Compound	Theory	Remark	Calculated Tauc gap [eV]
amorphous Ge17Se55Te28	r2SCAN with HSE06's shift	a learned potential made the glass; this method failed a lab check: Tauc gap, between like materials	1.18
amorphous Ga25Si15Se60	r2SCAN with HSE06's shift	a learned potential made the glass; this method failed a lab check: Tauc gap, between like materials	1.96